Simulation summary

Crystal & Symmetry & Case & Method & Remark & Result \\
\hline
reaction IrCl(CO)3(g) + Si2Cl6(g) → Ir(SiCl3)(CO)3(g) + SiCl4(g) & - & - & ωB97M-V//ωB97X-D3(BJ) & not checked against measurements & singlet TS enthalpy at 298 K with respect to the isolated reactants (step 1 of 2) 99.2 kJ mol⁻¹ \\
hydroxyl-covered monoclinic HfO2(-111) with OH densities of 2.3 nm⁻² (terminal) and 2.3 nm⁻² (bridging) & - & surface O atom (bonded to 3 Hf, and to Si of the adsorbate; 1.4 Å below the adsorbate-free surface's top heavy atom) beside intact adsorbed SiH2(NMe2)2, adsorption density 0.76 nm⁻² & r²SCAN ΔSCF on r²SCAN+rVV10 geometries & its lab check passed, but had no case like this; a bond of the surface opens & BE(O 1s) relative to E_vac of the surface prior to adsorption (single-line experimental calibration) 536.02 eV; O 1s core-level shift with respect to the substrate line 0.81 eV; initial-state contribution to the O 1s core-level shift relative to the substrate peak 0.48 eV; ΔBE_final(O 1s) vs. substrate peak 0.33 eV \\
silicon (Si) & Fd-3m, no. 227 & W dopant on the Si lattice site at the Shockley partial with 90° between its line and Burgers vector, Burgers vector 1/6⟨112⟩, line along ⟨110⟩, glide plane (111), core structure: glide set, with the single-period reconstruction, one defect per 15.4 Å of line & DFT (r2SCAN) & - & nearest-neighbour distance of W in the bulk, charge state 0 2.44 Å; Löwdin atomic charge on W in the bulk (q = 0) 0.45 e; local magnetic moment of W in the bulk host, charge state 0 (Hirshfeld partitioning) 1.46 μB; relaxation volume Ω_rel in the bulk for charge state 0 6.2 Å^3 \\
β-phase Si3N4 (0001) surface with areal densities of 6.0 NH2/nm² and 6.0 NH/nm² & - & band of the wag of NH2 bonded to Hf and Si (mixed with the rock of NH2 bonded to Si; the 3rd highest in wavenumber of 4 such; one mode per cell) at the reacting site after the step N-H* + HfBr4 → N-HfBr3* + HBr, slab model with a cell area of 1.5 nm² & rev-vdW-DF2 & such values missed their lab check in r2SCAN+rVV10; the product may have lower forms & harmonic wavenumber 876 1/cm \\
normal spinel magnesium aluminum oxide & - & Ta_Al defect & DD-RSH-CAM & - & max. stable charge state q 2 e; lower end of the stable charge-state range -1 e \\
wurtzite ZnO with Be on 25% of the cation sites & - & (0001) film at -2% biaxial strain, one quasi-random Zn36Be12O48 cell, lowest unconstrained path found for polarization reversal in 48 formula units & r²SCAN+rVV10 & not checked against measurements & polarization reversal barrier 54.9 meV per formula unit \\
second intermediate in the aqueous cleavage of the Si-Si bond of Si(NH2)3-SiH3 (a cluster model of silicon-rich nitride) by HF2⁻ & - & 3 further explicit waters, etchant at 1 mol/L, associative path; at this point: adduct & B3LYP-D4/C-PCM & - & Si(central)–Si(leaving) bond length 2.422 Å \\
otherwise H-terminated Si(001)-(2×1) & - & reaction Ge2H5* + H* → GeH2* + GeH4(g) (elimination from an adsorbed fragment; the group's GeH3 leaves with the other site's H, and its Ge atom bonds to that site) at the two atoms of one dimer (Ge-Ge2H5 and Ge-H), computational cell spanning 2.36 nm^2 & HSE06-D3(BJ)//r²SCAN+rVV10 with a ωB97M-V cluster correction & not checked against measurements; other bonds change too & reverse E_a, largest rise from a local minimum to a saddle along the reverse path 1.27 eV \\
amorphous Ga-Zn oxide (Ga:Zn = 2:1) & - & O atom (of a hydroxyl; neighbours Ga at 1.93 Å (which has 4 O), Ga at 2.15 Å (6 O); H at 0.966 Å; 0.97 Å from the defect) at interstitial H (charge -1; as a hydroxyl; nearest metals Ga at 2.5 Å, Ga at 2.7 Å, Ga at 3.1 Å, Ga at 3.3 Å and Ga at 3.3 Å) & LAK on r²SCAN geometries & such values missed their lab check; a learned potential made the glass; metals trap two of the electrons; includes a lasting rearrangement of the glass; the sign means little, as η is near 1 & C_Q(¹⁷O) -6.86 MHz; electric field gradient asymmetry parameter 0.84 \\
wurtzite GaN & P63mc & Be on Ga's site, charge -1 & HSE06 (partly with r²SCAN force constants) + T-matrix & not checked against measurements; the defect's scattering is probably a little low; a charged defect's resonance can depend on the cell's size & frequency of the lowest phonon-scattering resonance, sharp or broad, determined from scattering phase shifts 7.9 THz \\
amorphous In-Zn oxide (In:Zn = 2:1) & - & O atom (bonded to 4 In; 3.68 Å from the defect) at an O vacancy holding one H (charge +1; as H on metal; the missing O was bonded to 2 In and 1 Zn; nearest metals Zn at 1.8 Å, In at 2.1 Å, In at 2.6 Å, In at 3.7 Å and Zn at 3.8 Å) & HSE06 on r²SCAN geometries & such values missed their lab check; a learned potential made the glass; includes a lasting rearrangement of the glass; the sign means little, as η is near 1 & C_Q(¹⁷O) -2.12 MHz \\
4H-silicon carbide & P63mc, no. 186 & nearest-neighbor C_i–C_i pair, μ_tot(q = +1) = 1 μB, μ_tot(q = 0) = 0 μB & r²SCAN + one-dimensional multiphonon theory with HSE06 coupling & from an extrapolated curve; such values missed their lab check badly, and real capture can be far faster & hole-capture cross section of the 0 charge state at 300 K, direct multiphonon process 8e-16 cm² \\
SiO2(101) (α-cristobalite, single SiOH: 4.9 nm⁻²) & - & C atom (in C12H29O4Zr; bonded to H, O and 2 C; C-O 1.40 Å, C-C 1.52 Å; one of 3 alike) of reacted Zr(OiPr)4 (turned into C12H29O4Zr (with H from the slab, on O)), adsorption density 0.61 nm⁻² & PBEsol ΔSCF on r²SCAN+rVV10 geometries & not checked against measurements; other products may be lower & core-level C 1s binding-energy shift (relative to C bonded to H, O and 2 C in gaseous Zr(OiPr)4) -0.36 eV \\
bare cubic TaN(100), distorted & - & S atom (bonded to H and C, and to Ta of the surface) of intact adsorbed BuSH, coverage 0.65 per nm² & RPBE ΔSCF on r²SCAN+rVV10 geometries & not checked against measurements; the thin slab distorts; the surface is metastable, as it has a lower form; the slab is probably too thin, so it may be 0.4 eV off & core-level S 2p3/2 binding-energy shift (relative to S bonded to H and C in gaseous BuSH, after adding the adsorbate-free surface's work function) -1.44 eV \\
hydroxylated wurtzite ZnO(0001), with 5.6 bridging OH per nm² & - & O atom (in C10H14InO4; bonded to C and In; one of 4 alike) of the adsorbed product of the step O-H* + In(acac)3 → O-In(acac)2* + Hacac, coverage 0.92 per nm² & PBEsol ΔSCF on r²SCAN+rVV10 geometries & not checked against measurements; the slab has an unscreened polarization field; the product may have lower forms & core-level O 1s binding-energy shift (relative to O bonded to C and In in gaseous In(acac)3) -1.62 eV \\
second intermediate in the aqueous cleavage of the Si-N bond of Si(SiH3)2(NH2)-NHSiH3 (a cluster model of silicon-rich nitride) by H3PO4 & - & 3 further explicit waters, etchant at 1 mol/L, associative path; at this point: adduct & B3LYP-D4/C-PCM & - & r(Si–N_leaving) 2.079 Å; Si–O distance to the incoming group 1.678 Å; bond angle between the newly attached and departing groups 85 deg \\
outward diffusion of B at the Si-terminated MnP-type RhSi(011) surface & - & axes b < a < c, 1.3 B atoms/nm², from its most stable site 2.15 to 4.3 Å deep to that up to 2.15 Å deep & BEEF-vdW + harmonic transition-state theory on rescaled rev-vdW-DF2 geometries and vibrations & not checked against measurements & log10 of the rate coefficient in 1/s at 200 °C 1.0; log10 of the rate coefficient in 1/s at 300 °C 3.1; log10 of the rate coefficient in 1/s at 400 °C 4.5 \\
zinc-blende indium(III) phosphide & - & Ge_P defect, charge 0, spin 1/2, about C1 symmetry, nucleus: P with 4 In at 2.56 to 2.59 Å, 4.11 Å from the atom with the most spin & PBEsol on HSE06 geometries & sensitive to the k-mesh & Voronoi spin population of the atom 0.059 electrons \\
bare Cu(111) & - & Zr atom (bonded to 4 N, and to Cu of the surface) of intact adsorbed Zr(NEtMe)4, coverage 0.67 per nm² & r²SCAN ΔSCF on r²SCAN+rVV10 geometries & not checked against measurements; less sure for a transition metal in a compound & core-level Zr 3d5/2 binding-energy shift (relative to Zr bonded to 4 N in gaseous Zr(NEtMe)4, after adding the adsorbate-free surface's work function) 0.22 eV; initial-state part of the Zr 3d5/2 shift (relative to Zr bonded to 4 N in gaseous Zr(NEtMe)4, after adding the adsorbate-free surface's work function) 2.10 eV; final-state (screening) part of the Zr 3d5/2 shift (relative to Zr bonded to 4 N in gaseous Zr(NEtMe)4, after adding the adsorbate-free surface's work function) -1.88 eV \\
hexagonal lanthana & P-3m1, no. 164 & nearest-neighbor Y_La–N_O pair, charge -1, on the O site with 6 La at 2.73 Å, atom: Y with 6 O at 2.24 to 2.83 Å and 1 N at 2.60 Å, part of the defect & r²SCAN ΔSCF & such values missed their lab check, which had only other elements & Y 3d core-level binding energy shift relative to substitutional Y on the La site in charge state 0 -0.35 eV; initial-state Y 3d binding-energy shift with respect to the Y_La defect with charge 0 -0.21 eV; final-state relaxation contribution to the Y 3d BE shift (reference: Y on the La sublattice at charge 0) -0.14 eV \\
gaseous Cr(acac)3 & - & name: tris(acetylacetonato)chromium & G0W0@ωB97X-D3(BJ)//ωB97X-D3(BJ) & not checked against measurements & ionisation energy of occupied level 25, counted from the highest, degenerate levels grouped 15.9 eV; ionisation energy of occupied level 26, counted from the highest, degenerate levels grouped 16.2 eV; ionisation energy of occupied level 27, counted from the highest, degenerate levels grouped 17.1 eV; ionisation energy of occupied level 28, counted from the highest, degenerate levels grouped 17.9 eV; ionisation energy of occupied level 29, counted from the highest, degenerate levels grouped 19.0 eV; ionisation energy of occupied level 30, counted from the highest, degenerate levels grouped 22.4 eV \\
W on the Ni site at the Σ11 (113)[1-10] symmetric tilt grain boundary in fluorite NiSi2 & - & substitutional at the most open Ni site, one solute per 0.72 nm² & DFT (r2SCAN) & not checked against measurements & energy of the segregated solute minus that of the solute on a substitutional site in bulk NiSi2 -0.73 eV \\
amorphous InGaZnO4 surface with 6.9 OH groups per square nanometer & - & reaction O-H* + O-TiCl3* → (O)2TiCl2* + HCl (later ligand exchange; following O-H* + TiCl4 → O-TiCl3* + HCl; the grafted Ti is bonded to one O and one OH of the surface), computational cell spanning 1.16 nm^2 & r²SCAN+rVV10 & not checked against measurements; one patch of a glass that a learned potential made & reaction energy to the separated products 0.91 eV; ΔE to the adsorbed products (before desorption) 0.51 eV; energy change on desorption of the product molecule (adsorbed → gas) 0.40 eV \\
conversion of the ring species cyclo[C(CH3)CCCHCH(O)]* to cyclo[C(CH2)CCCHCH(O)]* with release of H* onto Ir(100) & - & - & optB88-vdW//rev-vdW-DF2 & not checked against measurements & ΔE_rxn (species adsorbed separately) 0.02 eV \\